Computed values

- the reaction AlI3* + NiCl2* → AlClI3* + NiCl* on Al-terminated NiAl(100): RPBE//rev-vdW-DF2 (remark: close to its periodic image, so may depend on the cell's size; further bonds break past the saddle) activation barrier from the separately adsorbed reactants 0.71 eV
- surface reaction AlI2* + CuI* → AlI3* + Cu* on an Al/Cu-terminated η2-CuAl(001) slab in the b < c < a axis setting: rev-vdW-DF2 (remark: this method missed its lab check; a lower path, on which other bonds change too, may exist) activation barrier from the separately adsorbed reactants 0.84 eV
- reaction H2O* + O* → 2 OH* on Rh(211) precovered with 7.5 O per nm², 1.07 nm² cell: r²SCAN+rVV10//rev-vdW-DF2 (remark: the same calculation in rev-vdW-DF2 missed its lab check on clean surfaces' barriers; the layer rearranges into a higher form than its reference, and a lower one may exist; the slab's lower magnetic state isn't used) activation barrier from the separately adsorbed reactants 0.16 eV, reverse activation barrier from the separately adsorbed products 1.01 eV, energy of the transition state less that on the clean surface, both relative to the gas 1.26 eV
- AlI3* + CuI* → AlI4* + Cu* reaction on the θ phase of CuAl2, (101) surface, Al/Cu-terminated: RPBE//rev-vdW-DF2 (remark: further bonds break past the saddle; the top lies below the separated reactants or products) activation barrier from the separately adsorbed reactants 0.67 eV
- reaction NH3* + Cl* → NH2* + HCl* on Ru(0001) precovered with 5.9 Cl per nm², 1.02 nm² cell: optB88-vdW//rev-vdW-DF2 (remark: the same calculation in rev-vdW-DF2 missed its lab check on clean surfaces' barriers) activation barrier from the separately adsorbed reactants 2.07 eV, reverse activation barrier from the separately adsorbed products 0.58 eV
- the reaction MoBr4* + H* → MoBr3* + HBr* on Si-terminated tetragonal MoSi2(112) precovered with 7.3 H per nm², 1.24 nm² cell: rev-vdW-DF2 (remark: this method missed its lab check on clean surfaces' barriers; the surface itself rearranges; the layer rearranges into a higher form than its reference, and a lower one may exist; only an estimate, as no saddle converged) activation barrier from the separately adsorbed reactants 1.90 eV
- reaction SiCl* + H* → HCl* + Si* on Si/Ti-terminated Ti5Si3(0001): rev-vdW-DF2 (remark: this method missed its lab check; the program warned about an electronic state; only an estimate, as no saddle converged) activation barrier from the separately adsorbed reactants 2.27 eV
- reaction MoCp2* + H* → Mo(Cp)* + CpH* on Mo/N-terminated β-Mo2N(001): r²SCAN+rVV10//rev-vdW-DF2 (remark: the same calculation in rev-vdW-DF2 missed its lab check; an adsorbate's ring lies on the surface, and has nearly left its metal; a lower path, on which other bonds change too, may exist; only an estimate, as no saddle converged) activation barrier from the separately adsorbed reactants 2.31 eV
- cyclo[C(O)CH2CH2CHCHCH2CH2CH]_ad + O_ad → cyclo[C(O)CH2CH2CCHCH2CH2CH]_ad + OH_ad on the (111) surface of Pt: RPBE//rev-vdW-DF2 activation barrier from the separately adsorbed reactants 1.18 eV
- elementary step Hf(NH2)F* + H* → Hf(NH2)* + HF* on Hf/N-terminated HfN(100): r²SCAN+rVV10//rev-vdW-DF2 (remark: the same calculation in rev-vdW-DF2 missed its lab check; freeing the products takes more than this barrier; the path's real top is probably higher; only an estimate, as no saddle converged; a reactant or product has no intact minimum) activation barrier from the separately adsorbed reactants 3.26 eV
- reaction MoI4* + Si* → MoI3* + SiI* on Mo(110) precovered with 10.7 Si per nm², 1.12 nm² cell: RPBE//rev-vdW-DF2 (remark: an adsorbed state may be short-lived; a lower path, on which other bonds change too, may exist) activation barrier from the separately adsorbed reactants 0.64 eV
- NiCl_ads + H_ads -> Ni_ads + HCl_ads on Ni2Al3(10-11) (Al-terminated): rev-vdW-DF2 (remark: this method missed its lab check; the path's real top is probably higher; only an estimate, as no saddle converged) activation barrier from the separately adsorbed reactants 2.39 eV
- reaction Ni(Me-amd)2* + H* → Ni(Me-amd)* + HMe-amd* on Ni/Si-terminated NiSi(111) precovered with 2.6 H per nm², 1.54 nm² cell, HMe-amd: N,N'-dimethylacetamidine, Me-amd: N,N'-dimethylacetamidinate: r²SCAN+rVV10//rev-vdW-DF2 (remark: the same calculation in rev-vdW-DF2 missed its lab check on clean surfaces' barriers; the layer rearranges into a higher form than its reference, and a lower one may exist) activation barrier from the separately adsorbed reactants 1.28 eV
- Co(tmeda)Cl2(ads) + B(ads) → Co(tmeda)Cl(ads) + BCl(ads) on Co(0001), tmeda: tetramethylethylenediamine: RPBE//rev-vdW-DF2 (remark: a bond is so stretched that an adsorbate may be little more than its pieces; the path may not begin at the reactant's pose; only an estimate, as no saddle converged; further bonds break past the saddle) activation barrier from the separately adsorbed reactants 0.92 eV
- chlorine-assisted activation H2* + Cl* → HCl* + H* on Ir(111) precovered with 7.8 Cl per nm², 1.03 nm² cell: r²SCAN+rVV10//rev-vdW-DF2 (remark: the same calculation in rev-vdW-DF2 missed its lab check on clean surfaces' barriers; the layer rearranges into a higher form than its reference, and a lower one may exist; the search may have missed a lower arrangement of the layer) activation barrier from the separately adsorbed reactants 0.44 eV, reverse activation barrier from the separately adsorbed products 0.45 eV
- reaction TiBr4* + SiI3* → TiBr3* + SiBrI3* on Si-terminated C49-TiSi2(021) (axes a < c < b): rev-vdW-DF2 (remark: this method missed its lab check; an adsorbed state has a lower form, perhaps behind a barrier; the surface itself rearranges; an adsorbate has partly split; close to its periodic image, so may depend on the cell's size; only an estimate, as no saddle converged; further bonds break past the saddle) activation barrier from the separately adsorbed reactants 0.72 eV